{"formula": "Ge₃Si₃N₈", "sg": "P-6", "case": "(0001)-plane biaxial strain: -3%", "xc": "PBE", "hole mass (harmonic mean over directions) [m_e]": 1.272, "energy relative to the unstrained cell [meV/atom]": 29.40, "mean in-plane stress, positive in tension [GPa]": -13.72}
{"formula": "LaBiAl₂O₆", "sg": "P-3m1", "xc": "PBE", "hole mass (harmonic mean over directions) [m_e]": 1.991}
{"formula": "AgTlTe", "sg": "Pnma", "xc": "LDA", "remark": "doubtful", "hole mass (harmonic mean over directions) [m_e]": 0.438}
{"formula": "SnGeS₂", "sg": "Cc", "xc": "PBEsol", "hole mass (harmonic mean over directions) [m_e]": 0.412}
{"formula": "Mg₂CdZnO₄", "sg": "Pm", "xc": "revPBE+D3(BJ)", "hole mass (harmonic mean over directions) [m_e]": 0.893}
{"formula": "Sr₂Pb₂ZrSnTi₂O₁₂", "sg": "I4mm", "case": "(110)-plane biaxial strain: -1%", "xc": "PBEsol", "remark": "doubtful", "hole mass (harmonic mean over directions) [m_e]": 1.536}
{"formula": "CuGaI₄", "sg": "I-4", "case": "(001) biaxial strain, ε_∥ = +2.25%, ε_⊥ = 0", "xc": "PBE", "remark": "doubtful", "hole mass (harmonic mean over directions) [m_e]": 1.636}
{"formula": "aluminum monoxycarbide", "sg": "Ima2", "xc": "r2SCAN", "remark": "doubtful: the gap is so narrow that the bands may be inverted", "hole mass (harmonic mean over directions) [m_e]": 0.403}
{"formula": "trigonal selenium", "xc": "r2SCAN+D3(BJ)", "remark": "doubtful: it relaxed to a cell whose proportions differ from the given one's by over 8%", "hole mass (harmonic mean over directions) [m_e]": 0.382, "experiment": "hole mass = 1.4 m_e (trigonal, density-of-states)"}
{"formula": "InCu₇O₄", "sg": "P2/m", "case": "(100)-plane biaxial strain: +1.5%", "xc": "r2SCAN", "remark": "doubtful: the gap is so narrow that the bands may be inverted", "hole mass (harmonic mean over directions) [m_e]": 0.967}
{"formula": "TiSiC₂", "sg": "R3m", "case": "(0001)-plane biaxial strain: -1%", "xc": "r2SCAN", "hole mass (harmonic mean over directions) [m_e]": 1.373, "energy relative to the unstrained cell [meV/atom]": 3.107, "mean in-plane stress, positive in tension [GPa]": -4.340}
{"formula": "ZrSiC₂", "sg": "P6₃mc", "case": "(0001)-plane biaxial strain: -0.75%", "xc": "LDA", "hole mass (harmonic mean over directions) [m_e]": 0.694}
{"formula": "KYSn2O6", "sg": "Amm2", "xc": "r2SCAN", "hole mass (harmonic mean over directions) [m_e]": 1.627}
{"formula": "KNaMg₂As₂", "sg": "P4mm", "case": "(100)-plane biaxial strain: -1.5%", "xc": "PBEsol", "remark": "doubtful", "hole mass (harmonic mean over directions) [m_e]": 0.300}
{"formula": "zinc-blende BP", "sg": "F-43m", "xc": "TASK", "hole mass (harmonic mean over directions) [m_e]": 0.230}
{"formula": "InBAl₂As₄", "sg": "Pm", "case": "-1.6% axial strain in the [100] direction", "xc": "LDA", "remark": "doubtful", "hole mass (harmonic mean over directions) [m_e]": 0.167}
{"formula": "Zn₄GeSiO₈", "sg": "I-4", "xc": "PBEsol", "remark": "doubtful", "hole mass (harmonic mean over directions) [m_e]": 2.888}
{"formula": "HfSn₃O₈", "sg": "P-42m", "case": "4 GPa", "xc": "PBEsol", "hole mass (harmonic mean over directions) [m_e]": 1.308}
{"formula": "In₃AlP₄", "sg": "Amm2", "xc": "PBE", "hole mass (harmonic mean over directions) [m_e]": 0.177}
{"formula": "B₄P₃N", "sg": "P-43m", "xc": "PBEsol", "hole mass (harmonic mean over directions) [m_e]": 0.270}
{"formula": "MgHgZn₂Te₄", "sg": "Cm", "xc": "PBE", "hole mass (harmonic mean over directions) [m_e]": 0.182}
{"formula": "BaSrZr₂O₆", "sg": "Imm2", "case": "4 GPa", "xc": "PBEsol", "remark": "doubtful", "hole mass (harmonic mean over directions) [m_e]": 2.508}
{"formula": "lutetium tantalate", "sg": "I4₁/amd", "xc": "PBEsol", "hole mass (harmonic mean over directions) [m_e]": 1.892, "shear modulus (Hill average) [GPa]": 28.18, "Young's modulus (Hill average) [GPa]": 79.54, "elastic constant C11 [GPa]": 257.1, "elastic constant C12 [GPa]": 96.44}
{"formula": "montroydite (HgO)", "sg": "Pnma", "case": "+1.5% shear strain between [001] and [100]", "xc": "r2SCAN+D3(BJ)", "hole mass (harmonic mean over directions) [m_e]": 1.258, "energy relative to the unstrained cell [meV/atom]": 0.141, "shear stress [GPa]": 0.179}